Computed values

Task: estimate the r2SCAN meta-GGA result for α-Ga2O3 (R-3c) doped with F on 4.17% of the O sites (2.6×10²¹ cm⁻³) (periodic array of neutral dopants, at the undoped r2SCAN lattice, site symmetry 2) (remark: not checked against measurements).
Answer: average bond length around F 2.136 Å, d_min(F–NN) 2.008 Å, longest F nearest-neighbor bond length 2.264 Å, distance of F from the ideal lattice position 0.13 Å and average nearest-neighbor distance of the replaced atom in the undoped crystal 1.999 Å